Computed values

formula	symmetry	method	remark	calculated excess of the smallest direct bandgap over the fundamental bandgap at the DD-RSH-CAM level [eV]
Tm7P3S6	P-31m	DD-RSH-CAM	4f levels left out	1.09
LiBa2Th2ONF8	I-4m2	DD-RSH-CAM with spin-orbit coupling	-	0.15
triclinic Ga5In3O20Zn8	No. 1	DD-RSH-CAM with spin-orbit coupling	-	0.00
Sc2Se4Zn spinel	-	DD-RSH-CAM with spin-orbit coupling	-	0.00
Li9MoN5	I-4	DD-RSH-CAM with spin-orbit coupling	-	0.20
hexagonal BBe3N3	No. 194	DD-RSH-CAM	-	1.03
monoclinic Bi3S6Sb	No. 11	DD-RSH-CAM with spin-orbit coupling	-	0.23
cubic AsIrTe	No. 198	DD-RSH-CAM with spin-orbit coupling	-	0.56
orthorhombic indium monosulfide	-	DD-RSH-CAM with spin-orbit coupling	-	0.57
RbBaZrNbO6	R-3m	DD-RSH-CAM with spin-orbit coupling	-	0.00
trigonal Cl3CsHg	No. 145	DD-RSH-CAM with spin-orbit coupling	-	0.29
hexagonal ordered Ge0.2Si0.8C	No. 186	DD-RSH-CAM with spin-orbit coupling	-	1.92
alpha-strontium pyrovanadate	No. 2	DD-RSH-CAM with spin-orbit coupling	-	0.03
hexagonal BeN2W	No. 186	DD-RSH-CAM with spin-orbit coupling	-	0.17
Be5Al6Ge5As16	P-4	DD-RSH-CAM with spin-orbit coupling	-	0.00
orthorhombic LiNb5O10Sr2	No. 36	DD-RSH-CAM with spin-orbit coupling	-	0.35
MgZn3Te4	I-42m	DD-RSH-CAM with spin-orbit coupling	-	0.00
tetragonal F5NaSn2	No. 133	DD-RSH-CAM with spin-orbit coupling	-	0.00
tetragonal CdP4Si2Zn	No. 82	DD-RSH-CAM with spin-orbit coupling	-	0.00
2H-SnS2	P-3m1	DD-RSH-CAM with spin-orbit coupling	-	0.44
BaSrCaH4Cl2	I4mm	DD-RSH-CAM with spin-orbit coupling	-	0.58
rhombohedral GeSc2Se4	No. 166	DD-RSH-CAM with spin-orbit coupling	-	0.04
triclinic Ag4Hg3Se9Sn2	No. 1	DD-RSH-CAM with spin-orbit coupling	-	0.00
monoclinic AlHgO6ScSi	No. 5	DD-RSH-CAM with spin-orbit coupling	-	0.14